First-principles data

DFT-r2SCAN gives a Sc$_\text{Al}$ center in yttrium aluminum nitride YAl$_3$N$_4$ in Cm (ordered alloy, Wyckoff position 2a, coordinated by 4 N at an average distance of 1.95 Å) (remark: this charge state isn't settled) a distance from the Sc atom to its nearest neighbour, N (charge +2) of 2.07 Å, a displacement of the Sc atom from the lattice site (charge +2) of 0.63 Å, a distance from the Sc atom to its nearest neighbour, N (charge +1) of 2.03 Å and a displacement of the Sc atom from the lattice site (charge +1) of 0.17 Å.